IrHF$_{5}$ on the (111) surface of iridium
functional: rev-vdW-DF2
remark: some starts fell apart, so it may be short-lived
shortest adsorbate-surface Ir-Ir bond length: 2.71 Å
minimum adsorbate–surface F–Ir distance: 2.11 Å
minimum adsorbate–surface H–Ir distance: 1.70 Å
max. Ir-F bond length (adsorbate): 2.03 Å
r(Ir–H) within the adsorbate: 1.75 Å